{"formula": "AlZn3La(100) surface", "sg": "#107", "case": "4.3 Å film", "xc": "r2SCAN", "work function [eV]": 3.78}
{"formula": "In2La6Sb", "case": "slab model of the (10-10) surface, about 8 Å thick (on the ordered crystal's own axes), with Al for the outermost In", "xc": "vdW-DF3-opt2", "work function [eV]": 3.28}
{"formula": "Ni3Sb(100) surface", "sg": "#139", "case": "5.5 Å film", "xc": "PBEsol", "work function [eV]": 4.68}
{"formula": "Au2Mg4Ca(001) surface", "sg": "#136", "case": "6.7 Å film", "xc": "r2SCAN+SOC", "work function [eV]": 3.54}
{"formula": "Ca4Mg", "sg": "I4/m", "case": "(101) surface, 11.1 Å film", "xc": "r2SCAN", "work function [eV]": 2.73}
{"formula": "MgNbCo2", "case": "(110) film, about 11 Å thick", "xc": "HSE06", "remark": "doubtful", "work function [eV]": 4.29}
{"formula": "NiSi", "case": "slab model of the (001) surface, about 11 Å thick, with Hf for the outermost Ni", "xc": "LDA", "work function [eV]": 4.48}
{"formula": "Mo3W(110) surface", "sg": "#225", "case": "4.4 Å film", "xc": "PBEsol", "work function [eV]": 4.46}